First-principles data

formula & system & theory & remark & VBM relative to the wurtzite film's VBM (anion-aligned) [eV] & conduction-band edge referenced to that of the wurtzite film, with anion-site alignment [eV] \\
\hline
Gd-doped layered hexagonal AlN (16.7% of cation sites, layers held flat) & clamped to the wurtzite phase's (0001) plane at -2% biaxial strain, one quasi-random Al40Gd8N48 cell & HSE06 on r2SCAN+rVV10 geometries & not checked against measurements; 4f levels left out & 0.61 & -0.69 \\
layered hexagonal (held flat) AlN with Ca on 8.33% of the cation sites and Si on 8.33% of the cation sites & clamped to the wurtzite phase's (0001) plane at +3% biaxial strain, one quasi-random Al40Ca4Si4N48 cell & HSE06 on r2SCAN+rVV10 geometries & not checked against measurements & 0.69 & 0.80 \\
B-doped layered hexagonal GaN (8.33% of cation sites, layers held flat) & clamped to the wurtzite phase's (0001) plane at +3% biaxial strain, one quasi-random Ga44B4N48 cell & HSE06 on r2SCAN+rVV10 geometries & not checked against measurements & 0.02 & 0.07 \\
B-doped layered hexagonal Al0.67Sc0.33N (16.7% of cation sites, layers held flat) & clamped to the wurtzite phase's (0001) plane at +2% biaxial strain, one quasi-random Al24Sc16B8N48 cell & HSE06 on r2SCAN+rVV10 geometries & not checked against measurements & 0.60 & 0.25 \\